{"formula": "Cd3ZnSe4", "sg": "P-43m", "case": "(310) surface", "xc": "r2SCAN+rVV10", "remark": "perhaps lowered by a distortion", "surface energy per unit area [J m⁻²]": 0.62}
{"formula": "Tc2N", "sg": "P6_3/mmc", "case": "(0001) surface", "xc": "DFT-r2SCAN", "surface energy per unit area [J m⁻²]": 1.63}
{"formula": "Pd3CaO4", "sg": "Pm-3n", "case": "(211) surface", "xc": "DFT-r2SCAN", "surface energy per unit area [J m⁻²]": 1.47}
{"formula": "Ba3LaAgMn2O9", "sg": "P321", "case": "(11-20) surface", "xc": "DFT-r2SCAN", "surface energy per unit area [J m⁻²]": 0.83}